Calculated properties

Compound & Symmetry & Case & Method & Result \\
\hline
(110) alpha-copper indium selenide surface & - & 8.3 Å film & MACE-MPA-0 (machine-learned potential) & surface formation energy 0.4 J/m² \\
trigonal CdZnO₂ & No. 156 & silver atom occupying a cadmium lattice site (AgCd), 1 in 9 & PBEsol & a-axis length 3.357 Å; c-axis lattice parameter 5.675 Å; average of the 4 shortest interatomic distances from the doping site 2.189 Å; volumetric strain based on volume per atom -0.659 % \\
monoclinic Al₂BP₃ & No. 6 & - & PBE & average distance between Al and its 4 nearest neighbours 2.346 Å \\
(010) orthorhombic CaHfSi₂ surface & No. 38 & 6.0 Å film & LDA & mean nearest-neighbour distance 2.594 Å; z_max − z_min of the slab's atomic positions 4.619 Å; shortest nearest-neighbor distance 2.366 Å \\